Computed values

Formula & Space group & Theory & ΔE$_{f}$ [eV per atom] \\
\hline
Bi$_{2}$Pd$_{2}$RuZr$_{2}$ & I4/mmm, no. 139 & r2SCAN & -0.5 \\
AgNaSnTe$_{2}$ & P4/nmm, no. 129 & r2SCAN+rVV10 & -0.5 \\
Cu$_{2}$La$_{3}$N$_{4}$Sr & Amm2, no. 38 & r2SCAN & -1.1 \\
K4Co7O14 & R3 & r2SCAN+U+rVV10 & -1.3 \\
Cu$_{2}$O$_{3}$Si & C2/c, no. 15 & r2SCAN & -1.7 \\
Ni$_{9}$Pt$_{4}$SiTe$_{25}$ & P3, no. 143 & r2SCAN & -0.3 \\
AgAs$_{2}$YZn & P3m1, no. 156 & HSE06 & -0.8 \\
CsPb & I4$_{1}$/acd, no. 142 & r2SCAN+rVV10 & -0.4 \\
MnNb$_{6}$O$_{24}$Sc$_{5}$ & P$\bar{1}$, no. 2 & r2SCAN & -3.2 \\
stannite-type Cu$_{2}$GeSe$_{4}$Zn & - & HSE06 & -0.5 \\
B$_{2}$NaO$_{6}$Ta & R$\bar{3}$, no. 148 & r2SCAN+rVV10 & -2.8 \\
ScGaO3 & Pna21 & r2SCAN & -3.0 \\
Cl$_{2}$Nd$_{5}$Zn$_{4}$ & I4/mmm, no. 139 & r2SCAN+rVV10 & -0.9 \\
Mn$_{4}$O$_{24}$P$_{6}$Sr & R$\bar{3}$, no. 148 & r2SCAN+U & -2.3 \\
AuAlI4 & I-4 & HSE06 & -0.6 \\
AgCrSe$_{2}$ & R3m, no. 160 & r2SCANh & -0.7 \\